Q: What does r2SCAN on r2SCAN+rVV10 geometries give for the adsorbed product of the step O-SiMe2(NMe2)* + iPrOH → O-SiMe2(OiPr)* + HNMe2 (earlier: SiMe2(NMe2)2 binds at O-H and loses NMe2 as HNMe2) on α-cristobalite SiO2(101) surface with 4.9 single silanol groups per nm² (coverage 0.61 × 10¹⁴ cm⁻²) (remark: the product may have lower forms)?
A: The ΔE_vac (adsorbate-covered minus adsorbate-free surface) is -0.71 eV.